First-principles data

HSE06 ΔSCF on r²SCAN+rVV10 geometries predicts that an N atom (in C9H24HfN3; bonded to 2 C and Hf; accepting an H bond from N; one of 3 alike) of the adsorbed product of the step N-H* + Hf(NEtMe)4 → N-Hf(NEtMe)3* + HNEtMe on (0001) surface of β-Si3N4 with NH2 and NH coverages of 6.0 and 6.0 nm⁻² (coverage 0.67 × 10¹⁴ cm⁻²) (remark: its lab check passed, but had no case like this; the product may have lower forms) has a N 1s core-level binding energy (CLBE, from the surface's pre-adsorption vacuum level, aligned to one measured peak) of 401.32 eV and an E_B(N 1s) − E_B(substrate N 1s) of 0.88 eV.
r²SCAN ΔSCF on r²SCAN+rVV10 geometries gives an N atom (in C6H14NSi; bonded to 2 C and Si; accepting an H bond from O) of the adsorbed product of the step O-H* + SiMe3(NC4H8) → O-SiMe2(NC4H8)* + CH4 on silanol-terminated SiO2 (α-cristobalite, (101) face) with 4.9 single ≡Si–OH sites per nm² (coverage 0.61 × 10¹⁴ cm⁻²) (remark: its lab check passed, but had no case like this; the product may have lower forms) a N 1s core-level binding energy (CLBE, from the surface's pre-adsorption vacuum level, aligned to one measured peak) of 404.27 eV.